{"compound": "Cr₄GaNiS₈", "space_group": "F-43m, No. 216", "method": "r²SCAN", "remark": "without LO-TO splitting", "highest zone-center phonon frequency [cm⁻¹]": 400}
{"compound": "BaCr₂S₄", "space_group": "Pmmn, No. 59", "method": "r²SCAN", "remark": "without LO-TO splitting", "highest zone-center phonon frequency [cm⁻¹]": 369}
{"compound": "Al3Te3I", "space_group": "Pnma", "method": "r²SCAN+rVV10", "remark": "without LO-TO splitting", "highest zone-center phonon frequency [cm⁻¹]": 432}
{"compound": "ordered Hg₀.₈Zn₀.₂Te", "space_group": "R3m, No. 160", "method": "r²SCAN+rVV10", "remark": "without LO-TO splitting", "highest zone-center phonon frequency [cm⁻¹]": 180}
{"compound": "Bi₁₂NbO₂₀", "space_group": "I23, No. 197", "method": "r²SCAN", "remark": "without LO-TO splitting", "highest zone-center phonon frequency [cm⁻¹]": 789}
{"compound": "Cu₂SSe₂Zr", "space_group": "C2/m, No. 12", "method": "r²SCAN", "remark": "without LO-TO splitting", "highest zone-center phonon frequency [cm⁻¹]": 328}
{"compound": "O₁₃P₃RhSi₂", "space_group": "P321, No. 150", "method": "r²SCAN", "remark": "without LO-TO splitting", "highest zone-center phonon frequency [cm⁻¹]": 1276}
{"compound": "Ge₃Ni₂O₈", "space_group": "C2/m, No. 12", "method": "r²SCAN+U", "remark": "without LO-TO splitting", "highest zone-center phonon frequency [cm⁻¹]": 768}